Simulation summary

crystal  space group  functional  remark  result
CsNaTe  P-6m2  DFT (PBEsol)  -  elastic constant C<sub>13</sub> 5.32 GPa; elastic constant C<sub>33</sub> 20.04 GPa; elastic constant C<sub>44</sub> 5.90 GPa; isotropic Poisson ratio (VRH) 0.275; polycrystalline longitudinal sound velocity 2.570 km s⁻¹; isotropic aggregate V<sub>S</sub> 1.431 km s⁻¹
YGaSi<sub>2</sub>  P4/mmm  hybrid DFT (HSE06)  doubtful  average Fermi velocity 7.114 10⁵ m/s
TaRuFe<sub>4</sub>  F-43m  DFT (PBEsol)  -  lowest q = 0 optical phonon frequency ν<sub>opt</sub> (minus sign if imaginary) 141.1 cm^-1
BeCu<sub>2</sub>  I4/mmm  LAK  -  formation energy per atom -0.02 eV/atom